DFT results

- baddeleyite-type hafnium oxide, Li interstitial defect, charge +1, C1 symmetry, atom: the defect's Li, with 5 O and 2 Hf as neighbours: DFT (r2SCAN) Einstein wavenumber ν̃_E in the stiffest direction with the remaining atoms held fixed 704 cm^-1, Einstein wavenumber along the intermediate principal axis (all other atoms fixed) 507 cm^-1, Einstein wavenumber along the softest principal axis (all other atoms fixed) 250 cm^-1
- interstitial hydrogen near the SiO2/Si(111) heterointerface, 1.2 Å into the amorphous SiO2 from interface 2, bonded to 1 O at charge +1, bonded to 1 Si at charge -1, Fermi level at the VBM of Si, against H2 molecules: DFT (r2SCAN) (remark: one site in one model; not checked against measurements) formation energy, charge state +1 0.85 eV, formation energy, charge state 0 1.22 eV, formation energy, charge state -1 1.73 eV
- single ruthenium adatom on W(110) whose surface layer is a quarter Si: RPBE (remark: not checked against measurements; the added element's arrangement is assumed) lowest hopping diffusion barrier 1.017 eV, adatom–substrate atom exchange barrier 0.504 eV
- NiCl2(10-14) slab, reaction Ni(NMe3)* + 2 Cl* → Ni vacancy + NiCl2(NMe3)(g) at a top Ni atom (originally bonded to 5 Cl), surface unit cell of 1.44 nm²: rev-vdW-DF2//r2SCAN+rVV10 (remark: not checked against measurements) desorption energy (E_des) of the etch product 2.73 eV
- monoclinic zirconia (space group P2_1/c, #14), Al atom occupying a Zr lattice site complexed with an O monovacancy, ground-state structure at each charge state q: DD-r2SCAN (remark: a doubtful electronic state; not checked against measurements) Ω_rel at q = 0 -2.4 Å^3
- the Σ9 (111)/(-1-15)[1-10] asymmetric tilt grain boundary in rock-salt HfN: DFT (r2SCAN) (remark: not checked against measurements; a lower structure may exist) W_sep (work of separation) 3.01 J/m2
- ZB indium phosphide, In monovacancy complexed with a H interstitial defect, charge -2, C3v symmetry, local vibrational mode: the 2nd highest of 3, a bend or wag of H across its bond to P, 2-fold degenerate: DFT (r2SCAN) fraction of the mode's kinetic energy localized on the defect's H atom 0.94, kinetic energy fraction of the mode localized on a P neighbor at 1.42 Å from the defect H 0.06
- w-aluminum nitride, H interstitial defect complexed with interstitial N, charge 0, C1 symmetry, local vibrational mode: the 3rd highest of 4, mainly a stretch of N-N: DFT (r2SCAN) fraction of the mode's kinetic energy localized on the defect's N atom 0.61, fraction of the mode's kinetic energy on one N atom 1.46 Å from the defect N atom 0.33, mode kinetic energy fraction on Al at 1.82 Å from the defect's N 0.03, inclination to the c axis of the motion of the nitrogen atom in the defect 9 degrees